Calculated properties

RbSnInCl6 in P312 / HSE06 / C44 5.20 GPa / ν_VRH 0.376 / aggregate compressional wave velocity V_P 2.498 km s⁻¹ / transverse acoustic velocity v_T in polycrystalline form 1.114 km s⁻¹ / Debye temperature (elastic) 114.7 K
PbSn4Te5 in R-3m / PBEsol / C44 49.08 GPa / ν_VRH 0.241 / aggregate compressional wave velocity V_P 3.502 km s⁻¹ / transverse acoustic velocity v_T in polycrystalline form 2.045 km s⁻¹ / Debye temperature (elastic) 213.7 K
PbInScI₆ in P312, no. 149 / PET-OMat-S (machine-learned potential) / C44 4.64 GPa / ν_VRH 0.324 / aggregate compressional wave velocity V_P 1.934 km s⁻¹ / transverse acoustic velocity v_T in polycrystalline form 0.986 km s⁻¹ / Debye temperature (elastic) 91.86 K
Ir₂SrO₆ in P3̄1m, no. 162 / SevenNet-0 (machine-learned potential) / C44 33.37 GPa / ν_VRH 0.362 / aggregate compressional wave velocity V_P 3.984 km s⁻¹ / transverse acoustic velocity v_T in polycrystalline form 1.852 km s⁻¹ / Debye temperature (elastic) 255.9 K
CuAuZn₄ in P4/mmm, no. 123 / PET-MAD-S 1.6 (machine-learned potential) / C44 66.78 GPa / ν_VRH 0.375
CsKZn2P2 in P-3m1 / PET-OMat-S (machine-learned potential) / C44 12.94 GPa / ν_VRH 0.232 / aggregate compressional wave velocity V_P 4.199 km s⁻¹ / transverse acoustic velocity v_T in polycrystalline form 2.481 km s⁻¹ / Debye temperature (elastic) 272.6 K
ScLuLa₂O₆ in P6̄m2, no. 187 / MACE-MPA-0 (machine-learned potential) / C44 21.47 GPa / ν_VRH 0.354 / aggregate compressional wave velocity V_P 5.363 km s⁻¹ / transverse acoustic velocity v_T in polycrystalline form 2.550 km s⁻¹ / Debye temperature (elastic) 317.7 K
GaMo₂ in I4/mmm, no. 139 / PET-MAD-S 1.6 (machine-learned potential) / C44 77.83 GPa / ν_VRH 0.286 / aggregate compressional wave velocity V_P 5.358 km s⁻¹ / transverse acoustic velocity v_T in polycrystalline form 2.933 km s⁻¹ / Debye temperature (elastic) 392.6 K
AuCaSrP in F4̄3m, no. 216 / LDA / C44 22.46 GPa / ν_VRH 0.287 / aggregate compressional wave velocity V_P 3.978 km s⁻¹ / transverse acoustic velocity v_T in polycrystalline form 2.175 km s⁻¹ / Debye temperature (elastic) 254.8 K
VP in P-6m2 / r²SCAN / C44 188.8 GPa / largest normal-mode wavenumber at the simulation cell's Brillouin-zone center 406.8 cm^-1 / ν_VRH 0.238 / aggregate compressional wave velocity V_P 8.051 km s⁻¹ / transverse acoustic velocity v_T in polycrystalline form 4.719 km s⁻¹ / Debye temperature (elastic) 658.2 K
Al₃NP₂ in P6₃mc, no. 186 / PBEsol / C44 39.54 GPa / ν_VRH 0.304 / estimated Vickers hardness (empirical correlation) 6.997 GPa / aggregate compressional wave velocity V_P 7.975 km s⁻¹ / transverse acoustic velocity v_T in polycrystalline form 4.234 km s⁻¹ / Debye temperature (elastic) 550.0 K
Sn2TeS6 in P-31m / PET-OMat-S+D3(BJ) (machine-learned potential) / C44 8.77 GPa / ν_VRH 0.253